amorphous-phase InGaZnO₄, O atom (bonded to 1 In and 2 Ga; to 2 Ga and 1 Zn without the defect; 2.51 Å from the defect) at an O vacancy (charge 0; the missing O was bonded to 1 In, 1 Ga and 1 Zn; nearest metals Zn at 1.7 Å, Ga at 1.7 Å, In at 2.5 Å, Ga at 2.6 Å and In at 2.9 Å) by LAK on r²SCAN geometries (remark: such values missed their lab check; a learned potential made the glass; includes a lasting rearrangement of the glass) => quadrupole coupling C_Q of ¹⁷O 4.48 MHz
amorphous InZnO_x (In/Zn = 1/2), O atom (bonded to 4 Zn; 2.88 Å from the defect) at an O vacancy holding one H (charge -1; as H on metal; the missing O was bonded to 1 In and 3 Zn; nearest metals In at 1.9 Å, Zn at 1.9 Å, Zn at 2.3 Å, Zn at 2.4 Å and Zn at 3.6 Å) by LAK on r²SCAN geometries (remark: such values missed their lab check; a learned potential made the glass; it may ionize in a larger cell; metals trap two of the electrons, and in HSE06 such forms are almost never as stable as charge +1) => quadrupole coupling C_Q of ¹⁷O 1.88 MHz
amorphous GaZnO_x (Ga/Zn = 1/2), O atom (bonded to 1 Ga and 2 Zn; 3.29 Å from the defect) at an O vacancy holding one H (charge -1; as H on metal; the missing O was bonded to 4 Zn; nearest metals Zn at 1.6 Å, Zn at 1.8 Å, Zn at 1.9 Å, Zn at 2.1 Å and Zn at 2.9 Å) by HSE06 on r²SCAN geometries (remark: such values missed their lab check; a learned potential made the glass; it may ionize in a larger cell; metals trap two of the electrons, and in HSE06 such forms are almost never as stable as charge +1) => quadrupole coupling C_Q of ¹⁷O -5.96 MHz
amorphous In-Ga-Zn oxide (In:Ga:Zn = 5:1:3), O atom (bonded to 2 Ga and 1 Zn; 2.53 Å from the defect) at interstitial H (charge -1; as a hydroxyl; nearest metals Ga at 2.4 Å, Ga at 2.5 Å, In at 2.6 Å, Zn at 3.0 Å and In at 3.1 Å) by LAK on r²SCAN geometries (remark: such values missed their lab check; a learned potential made the glass; it may ionize in a larger cell; metals trap two of the electrons, and in HSE06 such forms are almost never as stable as charge +1; includes a lasting rearrangement of the glass) => quadrupole coupling C_Q of ¹⁷O 3.73 MHz
amorphous In-Ga-Zn oxide (In:Ga:Zn = 2:1:1), O atom (bonded to 4 In; 3.06 Å from the defect) at an O vacancy (charge 0; the missing O was bonded to 3 In; nearest metals In at 1.7 Å, In at 1.9 Å, In at 2.3 Å, In at 3.1 Å and Ga at 3.3 Å) by LAK on r²SCAN geometries (remark: such values missed their lab check; a learned potential made the glass) => quadrupole coupling C_Q of ¹⁷O 2.60 MHz
amorphous phase of In-Ga-Zn-O with 1:3:2 cation stoichiometry, O atom (bonded to 1 In, 1 Ga and 1 Zn at 1.83 to 2.08 Å), quenched structure 4, no defects by LAK on r²SCAN geometries (remark: such values missed their lab check; a learned potential made the glass) => quadrupole coupling C_Q of ¹⁷O 4.03 MHz
amorphous In-Ga-Zn oxide (In:Ga:Zn = 1:1:4), O atom (bonded to 1 Ga and 3 Zn at 1.80 to 2.36 Å), defect-free, quenched sample 1 by r²SCAN with semicore states (remark: such values missed their lab check; a learned potential made the glass) => quadrupole coupling C_Q of ¹⁷O -3.57 MHz
amorphous InZnO_x (In/Zn = 1/3), O atom (bonded to 4 Zn at 1.98 to 2.01 Å), quenched structure 2, no defects by r²SCAN (remark: such values missed their lab check; a learned potential made the glass) => quadrupole coupling C_Q of ¹⁷O 1.77 MHz, field-gradient asymmetry η 0.15
amorphous InZnO_x (In/Zn = 2/1), O atom (bonded to 4 In; 2.18 Å from the defect) at interstitial H (charge -1; as a hydroxyl; nearest metals Zn at 2.3 Å, Zn at 2.5 Å, In at 2.7 Å, In at 2.9 Å and In at 2.9 Å) by HSE06 on r²SCAN geometries (remark: such values missed their lab check; a learned potential made the glass; it may ionize in a larger cell; metals trap two of the electrons, and in HSE06 such forms are almost never as stable as charge +1; includes a lasting rearrangement of the glass) => quadrupole coupling C_Q of ¹⁷O 3.14 MHz
amorphous InGaO_x (In/Ga = 1/1), O atom (bonded to 2 In and 1 Ga; 2.86 Å from the defect) at an O vacancy holding one H (charge +1; as H on metal; the missing O was bonded to 1 In and 2 Ga; nearest metals Ga at 1.7 Å, In at 2.2 Å, Ga at 2.8 Å, In at 3.4 Å and Ga at 3.6 Å) by HSE06 on r²SCAN geometries (remark: such values missed their lab check; a learned potential made the glass; includes a lasting rearrangement of the glass) => quadrupole coupling C_Q of ¹⁷O 5.62 MHz
amorphous In-Zn oxide (In:Zn = 1:5), O atom (bonded to 1 In and 3 Zn; 3.50 Å from the defect) at interstitial H (charge +1; as a hydroxyl; nearest metals Zn at 2.4 Å, In at 2.8 Å, Zn at 2.8 Å, Zn at 2.8 Å and In at 2.9 Å) by r²SCAN (remark: such values missed their lab check; a learned potential made the glass; includes a lasting rearrangement of the glass) => quadrupole coupling C_Q of ¹⁷O 5.11 MHz, field-gradient asymmetry η 0.31
amorphous phase of In-Ga-Zn-O with 1:3:6 cation stoichiometry, O atom (of a hydroxyl; neighbours Zn at 1.98 Å (which has 5 O), Ga at 2.02 Å (5 O); H at 0.964 Å; 0.96 Å from the defect) at interstitial H (charge -1; as a hydroxyl; nearest metals Zn at 2.5 Å, Ga at 2.5 Å, In at 2.6 Å, Zn at 2.6 Å and Zn at 2.9 Å) by r²SCAN (remark: such values missed their lab check; a learned potential made the glass; metals trap two of the electrons, and in HSE06 such forms are almost never as stable as charge +1; includes a lasting rearrangement of the glass; the sign means little, as η is near 1) => quadrupole coupling C_Q of ¹⁷O -6.92 MHz, field-gradient asymmetry η 0.99
amorphous phase of In-Ga-Zn-O with 1:2:1 cation stoichiometry, O atom (bonded to 3 In at 2.07 to 2.12 Å), quenched structure 1, no defects by LAK on r²SCAN geometries (remark: such values missed their lab check; a learned potential made the glass) => quadrupole coupling C_Q of ¹⁷O 4.55 MHz
amorphous phase of In-Ga-Zn-O with 1:1:2 cation stoichiometry, O atom (bonded to 3 In; 2.70 Å from the defect) at an O vacancy holding two H (charge 0; as two H on metals; the missing O was bonded to 3 In and 1 Zn; nearest metals In at 2.1 Å, Zn at 2.3 Å, In at 2.5 Å, In at 2.6 Å and Zn at 3.4 Å) by r²SCAN (remark: such values missed their lab check; a learned potential made the glass; includes a lasting rearrangement of the glass) => quadrupole coupling C_Q of ¹⁷O 2.28 MHz, field-gradient asymmetry η 0.51
amorphous In-Ga-Zn oxide (In:Ga:Zn = 4:1:1), O atom (bonded to 3 In; 2.87 Å from the defect) at an O vacancy (charge +2; the missing O was bonded to 3 In and 1 Zn; nearest metals In at 2.3 Å, In at 2.4 Å, In at 2.4 Å, Zn at 2.7 Å and Ga at 3.6 Å) by LAK on r²SCAN geometries (remark: such values missed their lab check; a learned potential made the glass; includes a lasting rearrangement of the glass) => quadrupole coupling C_Q of ¹⁷O 3.70 MHz
amorphous In-Zn oxide (In:Zn = 1:1), O atom (bonded to 2 In and 2 Zn; 3.08 Å from the defect) at an O vacancy holding two H (charge +2; as one H on metal and a hydroxyl; the missing O was bonded to 2 In and 1 Zn; nearest metals Zn at 1.9 Å, In at 2.0 Å, In at 2.3 Å, In at 3.2 Å and In at 3.4 Å) by LAK on r²SCAN geometries (remark: such values missed their lab check; a learned potential made the glass) => quadrupole coupling C_Q of ¹⁷O -2.81 MHz